Simulation summary

## a free-standing (111) film of 5 cation layers cut from polar orthorhombic (Pca21) HfO2, polar axis c, with 4 H2O taken up on each face per 45 Å² cell
r2SCAN+rVV10 results
remark: not checked against measurements
average bond length of OH coordinated to 2 cations on the negatively polarized surface: 2.13 Å
⟨q_Bader⟩ for OH coordinated by 2 cations on the negative polar face: -0.68 e
mean Bader charge of H2O bound to no cations (at the polarization's negative face): 0.00 e
average cation–H₂O bond length for 1-fold coordinated H₂O on the negative polar surface: 2.29 Å
average Bader charge of H₂O coordinated to 1 cation on the negatively polarized surface: 0.02 e